Calculated properties

Crystal & Symmetry & Case & Theory & Mn off-centering distance d$_{off}$ [angstrom] \\
\hline
monoclinic HfO2 & P21/c & Mn on Hf's site, charge -2, 5 unpaired electrons & DFT (r2SCAN) & 0.06 \\